BaSr$_2$Ga$_3$ [P-1, #2]
functional: LDA
remark: doubtful: it includes the strain energy of another functional's geometry
alloy formation enthalpy from the R-3m parent compounds BaGa and SrGa: 0.628 meV/atom